Q: What does PBE give for the (110) facet of tetragonal CrO4V in I41md, no. 109 (9.1 Å thick)?
A: The total magnetic moment per atom is 0.50 Bohr magnetons per atom.

Q: What does PBE give for a neutral native lanthanum interstitial (La_i) in monoclinic LaNb2O8Y in C2, no. 5 (24-atom simulation cell) (remark: doubtful)?
A: The cell spin magnetic moment is 0.080 μ_B and the highest spin magnetic moment among all atomic sites is 0.021 μ_B.